Within r2SCAN+rVV10, a 6-layer stack of WSe2 in AbA CaC BcB CaC AbA BcB stacking (sites lettered from the bottom, anions in capitals) (remark: not checked against measurements) is found to have a mean on-site electrostatic potential of layer 5 with respect to that of layer 4 (layers labeled from the bottom) of -49.8 mV, a sheet density of electrons donated by layer 4 to layer 5 above of 1.47 ×10¹² cm⁻², a mean on-site electrostatic potential of layer 6 with respect to that of layer 5 (layers labeled from the bottom) of -55.3 mV and a sheet density of electrons donated by layer 5 to layer 6 above of 1.51 ×10¹² cm⁻².